Simulation summary

## copper cobalt oxide (CuCoO3) (R-3), 600 K
r²SCAN+U results
median free path (heat carriers): 43 nm
median speed (heat carriers): 4.1 km/s
median lifetime (heat carriers): 8.7 ps

## vanadium dioxide fluoride (Cc), 300 K
r2SCAN results
median free path (heat carriers): 6.3 nm
median speed (heat carriers): 3.2 km/s
median lifetime (heat carriers): 2.0 ps

## huntite-type ytterbium aluminium borate, 600 K
r2SCAN results
median free path (heat carriers): 3.9 nm
median speed (heat carriers): 3.1 km/s
median lifetime (heat carriers): 1.0 ps

## Sr3MgGeN4 (Pnna), 300 K
r2SCAN results
median free path (heat carriers): 41 nm
median speed (heat carriers): 2.8 km/s
median lifetime (heat carriers): 13 ps

## magnesium zinc chromium nitride (MgZn2CrN4) (Pmn2_1), 600 K
r2SCAN results
median free path (heat carriers): 93 nm
median speed (heat carriers): 3.5 km/s
median lifetime (heat carriers): 25 ps

## silver nickel manganese oxide (Ag2NiMnO4) (P2/m), 600 K
r²SCAN+U results
median free path (heat carriers): 14 nm
median speed (heat carriers): 3.5 km/s
median lifetime (heat carriers): 4.4 ps

## AsTe (P-1), 300 K
r²SCAN+rVV10 results
median free path (heat carriers): 11 nm
median speed (heat carriers): 1.4 km/s
median lifetime (heat carriers): 7.3 ps

## magnesium indium tin oxide (MgIn2SnO6) (R3), 600 K
r2SCAN results
median free path (heat carriers): 46 nm
median speed (heat carriers): 3.3 km/s
median lifetime (heat carriers): 11 ps

## BaNi(SeO3)2 (C2/c), 300 K
r²SCAN+U results
median free path (heat carriers): 9.3 nm
median speed (heat carriers): 2.0 km/s
median lifetime (heat carriers): 4.3 ps

## hafnium titanium oxide (Hf7TiO16) (P-1), 600 K
r2SCAN results
median free path (heat carriers): 18 nm
median speed (heat carriers): 2.9 km/s
median lifetime (heat carriers): 4.9 ps

## TeSe (P1), 300 K
r²SCAN+rVV10 results
median free path (heat carriers): 22 nm
median speed (heat carriers): 1.7 km/s
median lifetime (heat carriers): 11 ps

## MgPdTeO6 (P-31c), 600 K
r2SCAN results
median free path (heat carriers): 23 nm
median speed (heat carriers): 3.3 km/s
median lifetime (heat carriers): 5.9 ps

## BaLa2IrO6(O2) (P2/m), at 300 K
r2SCAN results
median free path (heat carriers): 14 nm
median speed (heat carriers): 2.4 km/s
median lifetime (heat carriers): 5.8 ps

## Ce3CuSiS7 (P63), at 300 K
r2SCAN results
median free path (heat carriers): 66 nm
median speed (heat carriers): 2.5 km/s
median lifetime (heat carriers): 17 ps

## ZnTeO4 (C2/c), 600 K
r2SCAN results
median free path (heat carriers): 11 nm
median speed (heat carriers): 3.0 km/s
median lifetime (heat carriers): 3.4 ps

## Ga2SiO4F2 (Pnma), 300 K
r2SCAN results
median free path (heat carriers): 100 nm
median speed (heat carriers): 4.0 km/s
median lifetime (heat carriers): 23 ps